At the r2SCAN+rVV10 level, K2PmErTe4 (P2/m) shows a number of electrons in occupied 5p states per Te atom of 4.8 and a mean energy of the filled tellurium 5p states measured from the valence band edge of -1.70 eV.
According to r2SCAN+U, Cs2Cu3VF12 (#8) has a number of electrons in occupied 2p states per F atom of 5.7 and a mean energy of the filled fluorine 2p states measured from the valence band edge of -3.96 eV.
At the DFT (r2SCAN) level, ZrTaIr2 (#51) shows a number of electrons in occupied 4d states per Zr atom of 3.0, a Zr 4d-band center vs. E_F (occupied states) of -2.61 eV, a number of electrons in occupied 5d states per Ta atom of 3.9, a Ta 5d-band center vs. E_F (occupied states) of -3.42 eV, a number of electrons in occupied 5d states per Ir atom of 7.9 and an Ir 5d-band center vs. E_F (occupied states) of -3.38 eV.
According to r2SCAN+rVV10, RbPdHBr6 (#2) has a number of electrons in occupied 4p states per Br atom of 5.3 and a mean energy of the filled bromine 4p states measured from the valence band edge of -1.94 eV.
According to DFT (r2SCAN), Pd7InSe2 (#139) has a number of electrons in occupied 4p states per Se atom of 4.3 and a Se 4p-band center vs. E_F (occupied states) of -5.45 eV.
At the DFT (r2SCAN) level, Na4Bi2O5 (#2) shows a number of electrons in occupied 6s states per Bi atom of 1.5, a mean energy of the filled bismuth 6s states measured from the valence band edge of -8.51 eV, a number of electrons in occupied 6p states per Bi atom of 1.7, a mean energy of the filled bismuth 6p states measured from the valence band edge of -3.15 eV, a number of electrons in occupied 2p states per O atom of 5.1 and a mean energy of the filled oxygen 2p states measured from the valence band edge of -1.91 eV.
At the r2SCAN+U level, K2Mn2Si3O9 (#7) shows a number of electrons in occupied 3p states per K atom of 6.0, a mean energy of the filled potassium 3p states measured from the valence band edge of -13.26 eV, a number of electrons in occupied 3d states per Mn atom of 5.2, a mean energy of the filled manganese 3d states measured from the valence band edge of -2.23 eV, a number of electrons in occupied 3p states per Si atom of 0.9 and a mean energy of the filled silicon 3p states measured from the valence band edge of -5.68 eV.
According to DFT (r2SCAN), HfZrNi2Pd2In2 (#115) has a number of electrons in occupied 5d states per Hf atom of 3.0, a Hf 5d-band center vs. E_F (occupied states) of -2.84 eV, a number of electrons in occupied 4d states per Zr atom of 3.0, a Zr 4d-band center vs. E_F (occupied states) of -2.65 eV, a number of electrons in occupied 3d states per Ni atom of 8.9 and a Ni 3d-band center vs. E_F (occupied states) of -1.80 eV.